{"formula": "SiBiS3", "sg": "P-31m, #162", "xc": "r²SCAN+D3(BJ)", "frequency of the lowest Γ-point optical mode (negative values denote imaginary frequencies) [cm^-1]": 26.45}
{"formula": "Ba2TiNbO6", "sg": "Fm-3m", "xc": "PBEsol", "frequency of the lowest Γ-point optical mode (negative values denote imaginary frequencies) [cm^-1]": 122.6, "λ_e-ph": 0.181, "300 K electron mean free path [nm]": 13.92}
{"formula": "BaSrZnMoO6", "sg": "F-43m", "xc": "PBEsol", "frequency of the lowest Γ-point optical mode (negative values denote imaginary frequencies) [cm^-1]": -93.73, "mean clamped-ion dielectric constant": 5.335, "long-wavelength index of refraction (isotropic average)": 2.310, "optical anisotropy Δn (n_e − n_o)": 0.000}
{"formula": "cesium silver sulfide (CsAgS)", "sg": "P4/nmm, #129", "xc": "PBEsol", "frequency of the lowest Γ-point optical mode (negative values denote imaginary frequencies) [cm^-1]": 47.89}